A Ga atom (bonded to 5 O; 3.93 Å from the defect) at an O vacancy (charge +2; the missing O was bonded to 2 Ga and 1 Zn; nearest metals Ga at 2.0 Å, Ga at 2.1 Å, Zn at 2.5 Å, Ga at 3.6 Å and Zn at 3.7 Å) in gallium zinc oxide (amorphous, 5 Ga per 1 Zn) was studied in HSE06 on r²SCAN geometries (remark: such values missed their lab check; a learned potential made the glass), where its quadrupole coupling C_Q of ⁷¹Ga equals 14.2 MHz.
A Ga atom (bonded to 5 O at 1.91 to 1.95 Å) in a-In–Ga–Zn–O with cation ratio In:Ga:Zn = 2:3:1 (defect-free, melt-quenched sample 5) was studied in r2SCAN (remark: such values missed their lab check; a learned potential made the glass), where its quadrupole coupling C_Q of ⁷¹Ga equals 11.2 MHz and its field-gradient asymmetry η equals 0.89.
A Ga atom (neighbours O at 1.83, 1.85, 1.86 and 2.01 Å; nearest metal Zn at 3.15 Å; 3.86 Å from the defect) at an O vacancy (charge +2; the missing O was bonded to 1 Ga and 2 Zn; nearest metals Ga at 1.9 Å, Zn at 2.6 Å, Zn at 3.0 Å, Ga at 3.0 Å and Zn at 3.6 Å) in gallium zinc oxide (amorphous, 1 Ga per 2 Zn) was studied in HSE06 on r²SCAN geometries (remark: such values missed their lab check; a learned potential made the glass), where its quadrupole coupling C_Q of ⁷¹Ga equals 25.9 MHz and its field-gradient asymmetry η equals 0.32.
Within HSE06 on r²SCAN geometries, a Ga atom (bonded to 4 O at 1.82 to 1.90 Å) in Ga₂O₃ with an amorphous structure (defect-free, melt-quenched sample 5) (remark: such values missed their lab check; a learned potential made the glass) is found to have a quadrupole coupling C_Q of ⁷¹Ga of 11.2 MHz.
A Ga atom (bonded to 4 O; 3.03 Å from the defect) at interstitial H (charge -1; as H on metal; nearest metals Ga at 1.6 Å, Ga at 2.7 Å, Zn at 2.8 Å, Zn at 3.0 Å and Ga at 3.0 Å) in gallium zinc oxide (amorphous, 2 Ga per 1 Zn) was studied in r2SCAN (remark: such values missed their lab check; a learned potential made the glass; usually not the lowest form at this charge; includes a lasting rearrangement of the glass; the sign means little, as η is near 1), where its quadrupole coupling C_Q of ⁷¹Ga equals 12.4 MHz and its field-gradient asymmetry η equals 0.90.
A Ga atom (bonded to 5 O at 1.85 to 2.10 Å) in indium gallium oxide (amorphous, 1 In per 1 Ga) (defect-free, melt-quenched sample 7) was studied in HSE06 on r²SCAN geometries (remark: such values missed their lab check; a learned potential made the glass), where its quadrupole coupling C_Q of ⁷¹Ga equals -18.4 MHz.
Within r2SCAN, a Ga atom (bonded to 5 O at 1.87 to 2.10 Å) in indium gallium oxide (amorphous, 1 In per 2 Ga) (defect-free, melt-quenched sample 7) (remark: such values missed their lab check; a learned potential made the glass) is found to have a quadrupole coupling C_Q of ⁷¹Ga of -20.9 MHz and a field-gradient asymmetry η of 0.25.
Within HSE06 on r²SCAN geometries, a Ga atom (bonded to 4 O; 2.91 Å from the defect) at interstitial H (charge -1; as a hydroxyl; nearest metals Ga at 2.4 Å, In at 2.6 Å, Ga at 2.6 Å, Ga at 2.9 Å and In at 3.2 Å) in amorphous In-Ga oxide (In:Ga = 1:5) (remark: such values missed their lab check; a learned potential made the glass; metals trap two of the electrons, and in HSE06 such forms are almost never as stable as charge +1; includes a lasting rearrangement of the glass) is found to have a quadrupole coupling C_Q of ⁷¹Ga of 12.5 MHz.
Within LAK on r²SCAN geometries, a Ga atom (bonded to 4 O; 2.29 Å from the defect) at interstitial H (charge +1; as a hydroxyl; nearest metals Ga at 2.3 Å, In at 2.6 Å, Ga at 2.8 Å, Ga at 2.8 Å and Ga at 2.9 Å) in a-In–Ga–Zn–O with cation ratio In:Ga:Zn = 1:2:1 (remark: such values missed their lab check; a learned potential made the glass) is found to have a quadrupole coupling C_Q of ⁷¹Ga of -20.3 MHz.
Within HSE06 on r²SCAN geometries, a Ga atom (bonded to 5 O; to 4 O without the defect; 3.43 Å from the defect) at interstitial H (charge -1; as H on metal; nearest metals Ga at 1.6 Å, Ga at 2.5 Å, Zn at 2.7 Å, Ga at 2.8 Å and Zn at 3.0 Å) in gallium zinc oxide (amorphous, 1 Ga per 1 Zn) (remark: such values missed their lab check; a learned potential made the glass; usually not the lowest form at this charge; includes a lasting rearrangement of the glass) is found to have a quadrupole coupling C_Q of ⁷¹Ga of -22.1 MHz.
Within HSE06 on r²SCAN geometries, a Ga atom (bonded to 4 O; 3.18 Å from the defect) at an O vacancy (charge 0; the missing O was bonded to 2 In, 1 Ga and 1 Zn; nearest metals In at 2.3 Å, In at 2.4 Å, Zn at 2.5 Å, Ga at 3.0 Å and Zn at 3.2 Å) in amorphous In-Ga-Zn oxide (In:Ga:Zn = 2:1:3) (remark: such values missed their lab check; a learned potential made the glass) is found to have a quadrupole coupling C_Q of ⁷¹Ga of 20.0 MHz.
A Ga atom (bonded to 4 O; 3.19 Å from the defect) at an O vacancy holding one H (charge -1; as H on metal; the missing O was bonded to 2 Ga and 1 Zn; nearest metals Zn at 1.6 Å, Ga at 1.7 Å, Ga at 1.9 Å, Ga at 3.2 Å and Ga at 3.2 Å) in amorphous In-Ga-Zn oxide (In:Ga:Zn = 1:4:1) was studied in LAK on r²SCAN geometries (remark: such values missed their lab check; a learned potential made the glass; metals trap two of the electrons, and in HSE06 such forms are almost never as stable as charge +1), where its quadrupole coupling C_Q of ⁷¹Ga equals -12.6 MHz.
Within LAK on r²SCAN geometries, a Ga atom (bonded to 4 O; 3.27 Å from the defect) at an O vacancy with one H 2.8 Å away (charge -1; as H on metal; the missing O was bonded to 4 In; the metals nearest to the vacant site are In at 1.7 Å, In at 2.0 Å, In at 2.2 Å, In at 2.4 Å and Ga at 3.4 Å) in amorphous In-Ga-Zn oxide (In:Ga:Zn = 3:2:1) (remark: such values missed their lab check; a learned potential made the glass; it may ionize in a larger cell; metals trap two of the electrons, and in HSE06 such forms are almost never as stable as charge +1) is found to have a quadrupole coupling C_Q of ⁷¹Ga of 11.8 MHz.
Within HSE06 on r²SCAN geometries, a Ga atom (bonded to 4 O; 2.89 Å from the defect) at interstitial H (charge +1; as a hydroxyl; nearest metals Ga at 2.2 Å, Zn at 2.3 Å, Zn at 2.3 Å, Zn at 2.7 Å and Zn at 2.8 Å) in a-In–Ga–Zn–O with cation ratio In:Ga:Zn = 1:3:6 (remark: such values missed their lab check; a learned potential made the glass; includes a lasting rearrangement of the glass) is found to have a quadrupole coupling C_Q of ⁷¹Ga of -26.3 MHz.
A Ga atom (bonded to 6 O; 2.40 Å from the defect) at interstitial H (charge +1; as a hydroxyl; nearest metals Ga at 2.4 Å, Ga at 2.4 Å, Ga at 2.4 Å, In at 2.8 Å and In at 2.9 Å) in amorphous In-Ga oxide (In:Ga = 2:1) was studied in LAK on r²SCAN geometries (remark: such values missed their lab check; a learned potential made the glass), where its quadrupole coupling C_Q of ⁷¹Ga equals 11.7 MHz.
A Ga atom (with a share of the trapped electrons; neighbours O at 1.86, 1.90 and 1.92 Å; nearest metal In at 2.66 Å; 1.82 Å from the defect) at an O vacancy (charge 0; the missing O was bonded to 2 In and 1 Ga; nearest metals In at 1.4 Å, Ga at 1.8 Å, In at 2.9 Å, In at 3.3 Å and Zn at 3.5 Å) in a-In–Ga–Zn–O with cation ratio In:Ga:Zn = 3:1:1 was studied in LAK on r²SCAN geometries (remark: such values missed their lab check; a learned potential made the glass; includes a lasting rearrangement of the glass; the sign means little, as η is near 1), where its quadrupole coupling C_Q of ⁷¹Ga equals -9.3 MHz and its field-gradient asymmetry η equals 0.97.
Within LAK on r²SCAN geometries, a Ga atom (bonded to 4 O; 3.62 Å from the defect) at an O vacancy with one H 2.2 Å away (charge -1; as H on metal; the missing O was bonded to 2 In and 1 Zn; the metals nearest to the vacant site are Zn at 1.7 Å, In at 2.0 Å, In at 2.4 Å, Zn at 2.9 Å and Ga at 3.5 Å) in a-In–Ga–Zn–O with cation ratio In:Ga:Zn = 2:1:2 (remark: such values missed their lab check; a learned potential made the glass; metals trap two of the electrons, and in HSE06 such forms are almost never as stable as charge +1) is found to have a quadrupole coupling C_Q of ⁷¹Ga of -18.0 MHz.